Computed values

A Mn-for-Ag substitution (site 1 of 3) in Ag2SnSe3 (#43) (on 1 of 8 sublattice sites) was studied in r2SCAN (remark: doubtful: it includes the strain energy of another functional's geometry), where its ΔE_sub equals -0.65 eV.
Within HSE06, a Cd-for-W substitution in MnP-type tungsten monophosphide (on 1 of 16 sublattice sites) is found to have a ΔE_sub of 2.64 eV.
Within PET-OMat-S (machine-learned potential), Mg substituting for Al in MnAl (Pm-3m) (1 in 16) is found to have a ΔE_sub of 1.34 eV.
Ti substituting for Ta in Ta4CuGa (P4/mcc) (1 in 16) was studied in r²SCAN+SOC (remark: doubtful: it includes the strain energy of another functional's geometry), where its ΔE_sub equals -0.13 eV.
An Au-for-Hf substitution in tetragonal strontium hafnium oxide (#140) (on 1 of 8 sublattice sites) was studied in PET-OMat-S (machine-learned potential), where its ΔE_sub equals 11.80 eV.
Within r2SCAN, C substituting for N (site 4 of 6) in Hf3Ta2NbN6 (P3m1) (1 in 24) is found to have a ΔE_sub of 1.30 eV.
An As-for-Ge substitution (next to 4 Ni, 4 Pd and 1 Ti) in TiPdNi2Ge2 (#99) (on 1 of 8 sublattice sites) was studied in HSE06 (remark: doubtful: it includes the strain energy of another functional's geometry), where its ΔE_sub equals -0.60 eV.
A vanadium-for-Si substitution in bismuth orthosilicate (Bi4Si3O12) (#220) (on 1 of 6 sublattice sites) was studied in r²SCAN+D3(BJ)-ATM, where its ΔE_sub equals 1.79 eV.